{"compound": "amorphous InGaZnO4", "system": "In atom (bonded to 6 O at 2.10 to 2.43 Å) (the higher in coupling of 2 such), defect-free, quenched sample 6", "method": "HSE06 on r2SCAN geometries", "remark": "such values missed their lab check, which had only other elements; a learned potential made the glass", "indium-115 quadrupolar coupling C_Q [MHz]": 182}